crystal; system; theory; remark; log10 of the reverse rate constant in s⁻¹ (250 °C)
bare W(110); "reaction Mo(NMe2)4 → C8H23MoN4* + H* (by C-H scission; Mo(NMe2)4 = tetrakis(dimethylamido)molybdenum) at a full inhibitor layer of acetic acid (bound by AcOH → C2H3O2* + ½ H2; 7.4 per nm²), less one molecule per cell,, 1.48 nm² cell, gas at 10 Pa"; transition-state theory on optB88-vdW//r2SCAN+rVV10; "not checked against measurements; a product has no bond to the surface, and might desorb; an unconfirmed saddle; the inhibitors move aside, over an unknown barrier; with estimated vibrations"; -0.5